Simulation summary

| crystal | space group | theory | ΔHf [eV atom⁻¹] |
|---|---|---|---|
| orthorhombic TiV₂BC₂ | Cmcm, No. 63 | r2SCAN | -0.8 |